In-Ga-Zn oxide (amorphous, 2:1:1 metal atomic ratio), O atom (bonded to 2 In, 1 Ga and 1 Zn; 3.45 Å from the defect) at an O vacancy with one H 2.6 Å away (charge -1; as H on metal; the missing O was bonded to 2 In and 2 Zn; the metals nearest to the vacant site are Zn at 1.6 Å, In at 1.9 Å, In at 2.1 Å, Zn at 2.5 Å and Zn at 3.5 Å); r²SCAN (remark: not checked against measurements; a learned potential made the glass; metals trap two of the electrons, and in HSE06 such forms are almost never as stable as charge +1; without the cell's charged background, about 0.2 eV higher per unit of positive charge; with the core hole its sign may differ); O 1s binding energy shift without final-state effects, relative to the O average in the defect-free film 0.62 eV; initial-state O 1s core-level binding energy shift relative to the same atom in the defect-free structure -0.15 eV
non-crystalline Ga2O3, O atom (bonded to 3 Ga; 3.79 Å from the defect) at interstitial H (charge +1; as a hydroxyl; nearest metals Ga at 2.4 Å, Ga at 2.5 Å, Ga at 2.8 Å, Ga at 3.0 Å and Ga at 3.1 Å); r²SCAN (remark: not checked against measurements; a learned potential made the glass; includes a lasting rearrangement of the glass; without the cell's charged background, about 0.2 eV higher per unit of positive charge; with the core hole its sign may differ); O 1s binding energy shift without final-state effects, relative to the O average in the defect-free film -0.69 eV; initial-state O 1s core-level binding energy shift relative to the same atom in the defect-free structure -0.10 eV
In-Ga-Zn oxide (amorphous, 1:3:6 metal atomic ratio), O atom (neighbours Zn at 1.94 Å (which has 3 O), Ga at 1.94 Å (4 O), Ga at 1.97 Å (4 O), Zn at 2.37 Å (4 O); 2.0 Å from the defect) at an O vacancy (charge +2; the missing O was bonded to 2 Ga and 1 Zn; nearest metals Ga at 1.6 Å, Ga at 2.0 Å, Zn at 2.4 Å, Ga at 3.3 Å and Zn at 3.3 Å); r²SCAN (remark: not checked against measurements; a learned potential made the glass; includes a lasting rearrangement of the glass; without the cell's charged background, about 0.2 eV higher per unit of positive charge; with the core hole its sign may differ); O 1s binding energy shift without final-state effects, relative to the O average in the defect-free film 1.09 eV; initial-state O 1s core-level binding energy shift relative to the same atom in the defect-free structure 1.58 eV
a-GaZnO (Ga:Zn = 2:1), O atom (of a hydroxyl; neighbours Ga at 1.93 Å (which has 4 O), Ga at 2.15 Å (6 O); H at 0.966 Å; 0.97 Å from the defect) at interstitial H (charge -1; as a hydroxyl; nearest metals Ga at 2.5 Å, Ga at 2.7 Å, Ga at 3.1 Å, Ga at 3.3 Å and Ga at 3.3 Å); r²SCAN (remark: not checked against measurements; a learned potential made the glass; metals trap two of the electrons; includes a lasting rearrangement of the glass; without the cell's charged background, about 0.2 eV higher per unit of positive charge; with the core hole its sign may differ); O 1s binding energy shift without final-state effects, relative to the O average in the defect-free film 0.23 eV; initial-state O 1s core-level binding energy shift relative to the same atom in the defect-free structure -0.70 eV
a-InZnO (In:Zn = 5:1), O atom (neighbours In at 2.13 Å (which has 5 O), In at 2.16 Å (5 O), In at 2.28 Å (6 O), In at 2.38 Å (5 O); 2.61 Å from the defect) at interstitial H (charge -1; as H on metal; nearest metals In at 1.9 Å, In at 1.9 Å, In at 2.3 Å, In at 3.0 Å and Zn at 3.6 Å); r²SCAN (remark: not checked against measurements; a learned potential made the glass; usually not the lowest form at this charge; without the cell's charged background, about 0.2 eV higher per unit of positive charge; with the core hole its sign may differ); O 1s binding energy shift without final-state effects, relative to the O average in the defect-free film -0.27 eV; initial-state O 1s core-level binding energy shift relative to the same atom in the defect-free structure -0.30 eV
In-Ga-Zn oxide (amorphous, 3:2:1 metal atomic ratio), O atom (bonded to 2 In and 2 Zn; 3.75 Å from the defect) at an O vacancy holding one H (charge +1; as H on metal; the missing O was bonded to 2 In, 1 Ga and 1 Zn; nearest metals Ga at 1.8 Å, Zn at 2.1 Å, In at 2.2 Å, In at 2.5 Å and In at 3.4 Å); r²SCAN (remark: not checked against measurements; a learned potential made the glass; without the cell's charged background, about 0.2 eV higher per unit of positive charge; with the core hole its sign may differ); O 1s binding energy shift without final-state effects, relative to the O average in the defect-free film 0.05 eV; initial-state O 1s core-level binding energy shift relative to the same atom in the defect-free structure 0.00 eV
amorphous InGaZnO4, O atom (bonded to 2 In and 1 Ga; 3.26 Å from the defect) at an O vacancy holding one H (charge -1; as H on metal; the missing O was bonded to 1 In, 1 Ga and 1 Zn; nearest metals Ga at 1.7 Å, Zn at 1.7 Å, In at 2.4 Å, Ga at 2.6 Å and In at 2.9 Å); r²SCAN (remark: not checked against measurements; a learned potential made the glass; it may ionize in a larger cell; metals trap two of the electrons, and in HSE06 such forms are almost never as stable as charge +1; without the cell's charged background, about 0.2 eV higher per unit of positive charge; with the core hole its sign may differ); O 1s binding energy shift without final-state effects, relative to the O average in the defect-free film 0.01 eV; initial-state O 1s core-level binding energy shift relative to the same atom in the defect-free structure 0.08 eV
a-InZnO (In:Zn = 1:2), O atom (bonded to 3 In and 1 Zn; 2.74 Å from the defect) at interstitial H (charge -1; as a hydroxyl; nearest metals Zn at 2.2 Å, Zn at 2.4 Å, Zn at 2.5 Å, In at 2.7 Å and In at 2.7 Å); r²SCAN (remark: not checked against measurements; a learned potential made the glass; metals trap two of the electrons, and in HSE06 such forms are almost never as stable as charge +1; includes a lasting rearrangement of the glass; without the cell's charged background, about 0.2 eV higher per unit of positive charge; with the core hole its sign may differ); O 1s binding energy shift without final-state effects, relative to the O average in the defect-free film 0.23 eV; initial-state O 1s core-level binding energy shift relative to the same atom in the defect-free structure 0.27 eV
a-InGaO (In:Ga = 1:5), O atom (bonded to 3 Ga; 3.07 Å from the defect) at interstitial H (charge +1; as a hydroxyl; nearest metals Ga at 2.3 Å, In at 2.4 Å, Ga at 2.5 Å, In at 2.7 Å and Ga at 2.8 Å); r²SCAN (remark: not checked against measurements; a learned potential made the glass; without the cell's charged background, about 0.2 eV higher per unit of positive charge; with the core hole its sign may differ); O 1s binding energy shift without final-state effects, relative to the O average in the defect-free film -0.14 eV; initial-state O 1s core-level binding energy shift relative to the same atom in the defect-free structure 0.18 eV
a-InZnO (In:Zn = 1:1), O atom (of a hydroxyl; neighbours Zn at 1.98 Å (which has 3 O), In at 2.30 Å (6 O), Zn at 2.40 Å (5 O); H at 0.991 Å; 0.99 Å from the defect) at interstitial H (charge -1; as a hydroxyl; nearest metals Zn at 2.3 Å, In at 2.5 Å, Zn at 2.5 Å, Zn at 2.7 Å and In at 3.0 Å); r²SCAN (remark: not checked against measurements; a learned potential made the glass; it may ionize in a larger cell; metals trap two of the electrons, and in HSE06 such forms are almost never as stable as charge +1; includes a lasting rearrangement of the glass; without the cell's charged background, about 0.2 eV higher per unit of positive charge; with the core hole its sign may differ); O 1s binding energy shift without final-state effects, relative to the O average in the defect-free film 0.10 eV; initial-state O 1s core-level binding energy shift relative to the same atom in the defect-free structure 0.57 eV
a-GaZnO (Ga:Zn = 5:1), O atom (bonded to 3 Ga; 2.60 Å from the defect) (the higher in shift of 2 such) at an O vacancy with one H 2.4 Å away (charge -1; as H on metal; the missing O was bonded to 2 Ga and 1 Zn; the metals nearest to the vacant site are Ga at 1.5 Å, Zn at 1.7 Å, Ga at 2.1 Å, Ga at 2.6 Å and Ga at 2.9 Å); r²SCAN (remark: not checked against measurements; a learned potential made the glass; metals trap two of the electrons; without the cell's charged background, about 0.2 eV higher per unit of positive charge; with the core hole its sign may differ); O 1s binding energy shift without final-state effects, relative to the O average in the defect-free film 0.18 eV; initial-state O 1s core-level binding energy shift relative to the same atom in the defect-free structure -0.02 eV
a-GaZnO (Ga:Zn = 1:5), O atom (bonded to 1 Ga and 3 Zn; 3.00 Å from the defect) at an O vacancy holding one H (charge +1; as H on metal; the missing O was bonded to 2 Ga and 1 Zn; nearest metals Ga at 1.9 Å, Ga at 2.0 Å, Zn at 2.6 Å, Zn at 3.0 Å and Zn at 3.4 Å); r²SCAN (remark: not checked against measurements; a learned potential made the glass; without the cell's charged background, about 0.2 eV higher per unit of positive charge; with the core hole its sign may differ); O 1s binding energy shift without final-state effects, relative to the O average in the defect-free film 0.49 eV; initial-state O 1s core-level binding energy shift relative to the same atom in the defect-free structure 0.25 eV
In-Ga-Zn oxide (amorphous, 2:3:1 metal atomic ratio), O atom (bonded to 1 In, 1 Ga and 1 Zn; 3.41 Å from the defect) at an O vacancy holding two H (charge +2; as one H on metal and a hydroxyl; the missing O was bonded to 1 In and 2 Ga; nearest metals Ga at 1.9 Å, In at 2.1 Å, Ga at 2.5 Å, In at 3.1 Å and Ga at 3.5 Å); r²SCAN (remark: not checked against measurements; a learned potential made the glass; without the cell's charged background, about 0.2 eV higher per unit of positive charge; with the core hole its sign may differ); O 1s binding energy shift without final-state effects, relative to the O average in the defect-free film -0.34 eV; initial-state O 1s core-level binding energy shift relative to the same atom in the defect-free structure 0.07 eV
a-InGaO (In:Ga = 1:2), O atom (bonded to 1 In and 2 Ga; 3.75 Å from the defect) at interstitial H (charge -1; as H on metal; nearest metals Ga at 1.7 Å, Ga at 1.9 Å, In at 3.3 Å, Ga at 3.4 Å and Ga at 3.4 Å); r²SCAN (remark: not checked against measurements; a learned potential made the glass; usually not the lowest form at this charge; without the cell's charged background, about 0.2 eV higher per unit of positive charge; with the core hole its sign may differ); O 1s binding energy shift without final-state effects, relative to the O average in the defect-free film -0.60 eV; initial-state O 1s core-level binding energy shift relative to the same atom in the defect-free structure -0.46 eV
a-InZnO (In:Zn = 1:5), O atom (neighbours Zn at 1.98 Å (which has 4 O), Zn at 2.01 Å (4 O), Zn at 2.02 Å (4 O), Zn at 2.14 Å (4 O), Zn at 2.24 Å (4 O); 2.37 Å from the defect) at an O vacancy (charge +2; the missing O was bonded to 4 Zn; nearest metals Zn at 1.7 Å, Zn at 2.4 Å, Zn at 2.7 Å, Zn at 2.9 Å and In at 3.1 Å); r²SCAN (remark: not checked against measurements; a learned potential made the glass; includes a lasting rearrangement of the glass; without the cell's charged background, about 0.2 eV higher per unit of positive charge; with the core hole its sign may differ); O 1s binding energy shift without final-state effects, relative to the O average in the defect-free film 0.62 eV; initial-state O 1s core-level binding energy shift relative to the same atom in the defect-free structure 0.75 eV
In-Ga-Zn oxide (amorphous, 1:1:2 metal atomic ratio), O atom (bonded to 2 In and 2 Ga; 3.94 Å from the defect) at an O vacancy with one H 2.1 Å away (charge -1; as H on metal; the missing O was bonded to 2 Ga and 1 Zn; the metals nearest to the vacant site are Ga at 1.4 Å, Ga at 1.4 Å, Zn at 2.1 Å, In at 3.1 Å and Zn at 3.1 Å); r²SCAN (remark: not checked against measurements; a learned potential made the glass; metals trap two of the electrons, and in HSE06 such forms are almost never as stable as charge +1; without the cell's charged background, about 0.2 eV higher per unit of positive charge; with the core hole its sign may differ); O 1s binding energy shift without final-state effects, relative to the O average in the defect-free film 0.29 eV; initial-state O 1s core-level binding energy shift relative to the same atom in the defect-free structure -0.05 eV
In-Ga-Zn oxide (amorphous, 10:1:1 metal atomic ratio), O atom (bonded to 3 In; 2.73 Å from the defect) at an O vacancy (charge +2; the missing O was bonded to 2 In and 1 Zn; nearest metals In at 2.4 Å, Zn at 2.5 Å, In at 2.6 Å, In at 3.3 Å and In at 3.6 Å); r²SCAN (remark: not checked against measurements; a learned potential made the glass; the structure isn't a minimum in HSE06; includes a lasting rearrangement of the glass; without the cell's charged background, about 0.2 eV higher per unit of positive charge; with the core hole its sign may differ); O 1s binding energy shift without final-state effects, relative to the O average in the defect-free film -0.10 eV; initial-state O 1s core-level binding energy shift relative to the same atom in the defect-free structure -0.06 eV
In-Ga-Zn oxide (amorphous, 1:4:1 metal atomic ratio), O atom (bonded to 1 In and 2 Ga; 2.83 Å from the defect) (the lower in shift of 2 such) at interstitial H (charge -1; as H on metal; nearest metals Ga at 1.6 Å, Zn at 2.7 Å, Ga at 3.1 Å, Ga at 3.2 Å and Zn at 3.3 Å); r²SCAN (remark: not checked against measurements; a learned potential made the glass; usually not the lowest form at this charge; without the cell's charged background, about 0.2 eV higher per unit of positive charge; with the core hole its sign may differ); O 1s binding energy shift without final-state effects, relative to the O average in the defect-free film -0.27 eV; initial-state O 1s core-level binding energy shift relative to the same atom in the defect-free structure 0.01 eV
amorphous In-Ga oxide (In:Ga = 1:1), O atom (bonded to 2 In and 1 Ga; 3.64 Å from the defect) at interstitial H (charge +1; as a hydroxyl; nearest metals Ga at 2.5 Å, In at 2.6 Å, In at 2.9 Å, Ga at 3.1 Å and Ga at 3.2 Å); r²SCAN (remark: not checked against measurements; a learned potential made the glass; without the cell's charged background, about 0.2 eV higher per unit of positive charge; with the core hole its sign may differ); O 1s binding energy shift without final-state effects, relative to the O average in the defect-free film 0.22 eV; initial-state O 1s core-level binding energy shift relative to the same atom in the defect-free structure 0.01 eV
a-GaZnO (Ga:Zn = 1:1), O atom (bonded to 1 Ga and 2 Zn; 2.80 Å from the defect) at an O vacancy holding two H (charge +2; as one H on metal and a hydroxyl; the missing O was bonded to 2 Ga and 1 Zn; nearest metals Ga at 1.8 Å, Zn at 2.2 Å, Ga at 2.9 Å, Zn at 3.1 Å and Ga at 3.2 Å); r²SCAN (remark: not checked against measurements; a learned potential made the glass; without the cell's charged background, about 0.2 eV higher per unit of positive charge; with the core hole its sign may differ); O 1s binding energy shift without final-state effects, relative to the O average in the defect-free film -0.42 eV; initial-state O 1s core-level binding energy shift relative to the same atom in the defect-free structure 0.07 eV
a-InGaO (In:Ga = 3:1), O atom (bonded to 3 In and 1 Ga; 3.55 Å from the defect) at an O vacancy (charge 0; the missing O was bonded to 3 In and 1 Ga; nearest metals Ga at 1.6 Å, In at 2.0 Å, In at 2.3 Å, In at 2.7 Å and Ga at 3.4 Å); r²SCAN (remark: not checked against measurements; a learned potential made the glass; it may ionize in a larger cell; with the core hole its sign may differ); O 1s binding energy shift without final-state effects, relative to the O average in the defect-free film 0.19 eV; initial-state O 1s core-level binding energy shift relative to the same atom in the defect-free structure 0.05 eV
amorphous In-Ga-Zn oxide (In:Ga:Zn = 1:1:4), O atom (bonded to 1 In, 1 Ga and 1 Zn; 2.81 Å from the defect) at an O vacancy holding one H (charge -1; as H on metal; the missing O was bonded to 1 Ga and 2 Zn; nearest metals Zn at 1.4 Å, Ga at 1.8 Å, Zn at 2.0 Å, Zn at 3.4 Å and In at 3.6 Å); r²SCAN (remark: not checked against measurements; a learned potential made the glass; it may ionize in a larger cell; metals trap two of the electrons, and in HSE06 such forms are almost never as stable as charge +1; without the cell's charged background, about 0.2 eV higher per unit of positive charge; with the core hole its sign may differ); O 1s binding energy shift without final-state effects, relative to the O average in the defect-free film -0.30 eV; initial-state O 1s core-level binding energy shift relative to the same atom in the defect-free structure -0.11 eV
a-InGaO (In:Ga = 2:1), O atom (bonded to 2 In and 1 Ga; to 3 In and 1 Ga without the defect; 1.70 Å from the defect) at interstitial H (charge -1; as a hydroxyl; nearest metals In at 2.6 Å, In at 2.6 Å, In at 2.6 Å, Ga at 2.8 Å and In at 2.9 Å); r²SCAN (remark: not checked against measurements; a learned potential made the glass; it may ionize in a larger cell; metals trap two of the electrons, and in HSE06 such forms are almost never as stable as charge +1; without the cell's charged background, about 0.2 eV higher per unit of positive charge; with the core hole its sign may differ); O 1s binding energy shift without final-state effects, relative to the O average in the defect-free film -0.30 eV; initial-state O 1s core-level binding energy shift relative to the same atom in the defect-free structure -0.83 eV
amorphous In-Ga-Zn oxide (In:Ga:Zn = 3:1:1), O atom (bonded to 2 In, 1 Ga and 1 Zn; to 1 In, 1 Ga and 1 Zn without the defect; 2.96 Å from the defect) at an O vacancy holding two H (charge +2; as one H on metal and a hydroxyl; the missing O was bonded to 4 In; nearest metals In at 2.1 Å, In at 2.5 Å, In at 2.6 Å, In at 3.1 Å and In at 3.7 Å); r²SCAN (remark: not checked against measurements; a learned potential made the glass; without the cell's charged background, about 0.2 eV higher per unit of positive charge; with the core hole its sign may differ); O 1s binding energy shift without final-state effects, relative to the O average in the defect-free film 0.64 eV; initial-state O 1s core-level binding energy shift relative to the same atom in the defect-free structure 0.91 eV